| Formula | Space group | Functional | Result |
|---|---|---|---|
| H₃IrPu | P1̄, triclinic | r²SCAN | net magnetization 1.0 Bohr magnetons per atom |
| Cr₂K₂PuS₆ | C2/m, monoclinic | r²SCAN | net magnetization 0.45 T |
| GeNi₂Se₃ | Imm2, orthorhombic | r²SCAN | net magnetization 0.0 Bohr magnetons per atom |
| Co8Ga | I4/mmm | r²SCAN | ⟨V_Bader⟩(Co) 11.0 Å3; ⟨V_Bader⟩(Ga) 12.0 Å3 |
| Ir₃Si₂Y | Imma, orthorhombic | r²SCAN | spectral reflectance R(λ) at 450 nm 50 %; spectral reflectance R(λ) at 550 nm 50 %; spectral reflectance R(λ) at 633 nm 45 %; spectral reflectance R(λ) at 650 nm 44 % |
| Bi₂STe₂ | R3m, rhombohedral | r²SCAN+rVV10 | mean net atomic charge of Bi from Bader analysis 0.95 e; mean net atomic charge of Te from Bader analysis -0.52 e; mean net atomic charge of S from Bader analysis -0.86 e |
| MnRu₃ | Pmmn, orthorhombic | r²SCAN | Mn–Ru nearest-neighbor distance 2.63 angstrom; NN Ru–Ru separation 2.63 angstrom |
| CaBeZr2N4 | Cmcm | r²SCAN | heat of formation -1.7 eV/atom |
| BaC2S2O6F6 | C2/c | r²SCAN+rVV10 shifted to the HSE06 gap | zero-frequency electronic refractive index 1.54; optical dielectric constant 2.37; n(589 nm) 1.55; optical anisotropy Δn in the long-wavelength limit 0.046; birefringence (λ = 589 nm) 0.047; Abbe value 81 |
| Ga₂LaMg₄ | Cmmm, orthorhombic | r²SCAN | spectral width of the hyperbolic regime 0.00 eV; mean imaginary dielectric constant ε₂ due to interband transitions at wavelengths of 800 to 2500 nm 33 |
| Ce₂Cs₂MgSe₆ | C2/m, monoclinic | HSE | calculated E_gap 2.0 eV |
| Pd₂SbZr | P6₃/mmc, hexagonal | r²SCAN | unscreened Drude plasma energy 3.56 eV; minimum unscreened plasma energy over polarizations 1.97 eV; lowest plasmon energy 13.38 eV; fraction of incident sunlight absorbed by an opaque specimen 50 %; luminous transmittance of a 10 nm thick film 27 %; spectral width of the hyperbolic regime 0.04 eV |